First-principles data

Compound; Space group; Functional; Result
In2GaSnSe6; C2/c; r2SCAN+rVV10; volume 27 Å³ per atom
Cl₆Cu₂Np; P2₁/c, monoclinic; r2SCAN+U+rVV10; "energy above hull 0.0 meV/atom; density 4.43 g/cm³; formation energy with spin-orbit coupling -1.496 eV/atom"
CdMgS₂; P4̄m2, tetragonal; r2SCAN meta-GGA; "shear modulus 18.9 GPa; Young's modulus 51.4 GPa; Poisson ratio 0.36; density 3.48 g/cm³; hydrostatic bulk modulus 60.0 GPa; universal anisotropy index 1.3"
CaFPZn; P4/nmm, tetragonal; r2SCAN meta-GGA; "mean Bader charge (Ca) 1.61 e; mean Bader charge (Zn) 0.58 e; mean Bader charge (P) -1.34 e; mean Bader charge (F) -0.86 e"
F₄Hg₂O₂Tc; C2/m, monoclinic; r2SCAN+rVV10 shifted to the HSE06 gap; "computed onset above band gap 0.11 eV; onset of direct absorption at 10 per μm 3.28 eV; direct absorption at 589 nm 0.00 per μm; efficiency of an ideal solar cell 0.5 μm thick by direct absorption 13.5 %"
Ba₃CaS₆Sr₂; C2/m, monoclinic; r2SCAN+rVV10 shifted to the HSE06 gap; "refractive index at long wavelengths 2.11; electronic permittivity 4.44; refractive index at 589 nm 2.20; birefringence at long wavelengths 0.007; birefringence at 589 nm 0.010; Abbe number 16"
B₄MgTa; Immm, orthorhombic; r2SCAN meta-GGA; bulk modulus 236 GPa
Y3Zr4; P63/m; r2SCAN meta-GGA; "states at the Fermi level per eV per atom of its element (Y 4d) 1.01; states at the Fermi level per eV per atom of its element (Zr 4d) 1.14"
Ge₃InNi₄Y₂; P4̄m2, tetragonal; r2SCAN meta-GGA; "states at the Fermi level per eV per atom of its element (Y 4d) 0.61; states at the Fermi level per eV per atom of its element (Ni 3d) 0.59; states at the Fermi level per eV per atom of its element (In 5s) 0.037; states at the Fermi level per eV per atom of its element (In 5p) 0.28; states at the Fermi level per eV per atom of its element (Ge 4s) 0.024; states at the Fermi level per eV per atom of its element (Ge 4p) 0.35"
AgF₇Mg₂Rb₂; I4/mmm, tetragonal; r2SCAN shifted to the HSE06 gap; "refractive index at long wavelengths 1.48; electronic permittivity 2.19; refractive index at 589 nm 1.49; birefringence at long wavelengths 0.002; birefringence at 589 nm 0.002; Abbe number 89"
Ru₄Sb₁₂Sr; Im3̄, cubic; r2SCAN meta-GGA; "interband ε2 (3 eV) 25; interband ε2 (5 eV) 10"
C15b CaMgNi₄; -; r2SCAN meta-GGA; "Curie temperature 192 K; mean field temperature 231 K; Curie Weiss temperature 231 K; magnon bandwidth 507 meV"